First-principles data

Formula, Symmetry, Theory, Remark, Result
AgCoPdO4, "Imma, orthorhombic", r2SCAN+U, -, electronic permittivity 11.4; ionic permittivity 3.55; refractive index 3.38; birefringence 0.449; reflectance below the gap 0.295; electronic polarisability 14.6 Å³ per formula unit
Mg3V2O8, "Cmce, orthorhombic", r²SCAN, -, electronic permittivity 3.56; ionic permittivity 5.40; refractive index 1.89; birefringence 0.027; reflectance below the gap 0.094; electronic polarisability 15.7 Å³ per formula unit
MgZnS2, "Cm, monoclinic", r²SCAN, -, electronic permittivity 4.52; ionic permittivity 2.94; refractive index 2.13; birefringence 0.042; reflectance below the gap 0.130; electronic polarisability 10.9 Å³ per formula unit
Ca2CoHfO6, "P21/c, monoclinic", r2SCAN+U and PBEsol+U, -, electronic permittivity 7.67; ionic permittivity 16.4; refractive index 2.77; birefringence 0.078; reflectance below the gap 0.220; electronic polarisability 18.6 Å³ per formula unit
Sr7Sn(BO3)6, "R-3, rhombohedral", HSE, -, electronic permittivity 2.88; refractive index 1.70; birefringence 0.009; reflectance below the gap 0.067; electronic polarisability 38.1 Å³ per formula unit
SrLaCuSe2S, "Cmcm, orthorhombic", r2SCAN and r2SCAN+rVV10, -, electronic permittivity 6.60; ionic permittivity 7.56; refractive index 2.57; birefringence 0.149; reflectance below the gap 0.193; electronic polarisability 23.1 Å³ per formula unit
RbNi(CN)2Cl, I4/mmm, r2SCAN and HSE06, has imaginary modes, electronic permittivity 2.87; refractive index 1.69; birefringence 0.036; reflectance below the gap 0.066; electronic polarisability 12.5 Å³ per formula unit; highest polar longitudinal frequency 2208 cm-1
SmOCl, P4/nmm, r²SCAN, -, electronic permittivity 4.06; ionic permittivity 10.0; refractive index 2.02; birefringence 0.063; reflectance below the gap 0.113; electronic polarisability 6.46 Å³ per formula unit
NaP5, "Pnma, orthorhombic", r²SCAN, has imaginary modes, electronic permittivity 8.62; refractive index 2.94; birefringence 0.359; reflectance below the gap 0.242; electronic polarisability 21.7 Å³ per formula unit; highest polar longitudinal frequency 489 cm-1
brannerite-type MgV2O6, C2/m, r²SCAN, -, electronic permittivity 4.67; ionic permittivity 9.49; refractive index 2.16; birefringence 0.375; reflectance below the gap 0.135; electronic polarisability 13.3 Å³ per formula unit
ScTiTaO6, "P42nm, tetragonal", r²SCAN, has imaginary modes, electronic permittivity 5.51; refractive index 2.35; birefringence 0.131; reflectance below the gap 0.162; electronic polarisability 14.6 Å³ per formula unit; highest polar longitudinal frequency 813 cm-1
SrS2, "I4/mcm, tetragonal", r²SCAN, -, electronic permittivity 4.94; ionic permittivity 4.48; refractive index 2.22; birefringence 0.247; reflectance below the gap 0.144; electronic polarisability 9.77 Å³ per formula unit